Calculated properties

rev-vdW-DF2 predicts that BiMnSe3 (C2/m) has an average of the 2 shortest interatomic distances from the Se site of 2.481 angstrom.